Simulation summary

We ran HSE06 on MgInGa4O8 (space group F-43m) (remark: doubtful: it includes the strain energy of another functional's geometry) and found that its mixing enthalpy with respect to F-43m MgGa5O8 and F-43m MgIn5O8 is -2.111 meV/atom.